HSE06 gives interstitial O near the interface of monoclinic HfO2(001) on amorphous SiO2 (0.1 Å into the amorphous SiO2 from interface 2, bonded to 2 Si at charge 0, bonded to 2 Si at charge -2) (remark: one site in one model; includes a wider rearrangement of the stack; the defect moves or rebonds away from this site; its depth differs with its charge; this method missed its lab check) a transition level above valence band of monoclinic HfO2 (0/-2) of 1.23 eV, a transition level below conduction band of monoclinic HfO2 (0/-2) of 4.45 eV, a transition level above valence band of amorphous SiO2 (0/-2) of 1.84 eV and a transition level below conduction band of amorphous SiO2 (0/-2) of 5.63 eV.